* TlHg₅K₉Te₅ in P4₂/m: r2SCAN+rVV10 density 5.35 g/cm³, energy above competing phases 17 meV/atom, cohesive energy 2.18 eV/atom
* ZrOSe in P213: r2SCAN+rVV10 density 6.25 g/cm³, energy above competing phases 15 meV/atom, cohesive energy 6.51 eV/atom
* Tc₂Ti₂Sc in R3̄m: DFT (r2SCAN) density 6.86 g/cm³, energy above competing phases 87 meV/atom, cohesive energy 5.52 eV/atom, states at Fermi level 0.58 per eV per atom
* Ta₂₈Sb₅Se₄ in P4̄2m: DFT (r2SCAN) density 13.05 g/cm³, energy above competing phases 103 meV/atom, cohesive energy 6.81 eV/atom, states at Fermi level 0.73 per eV per atom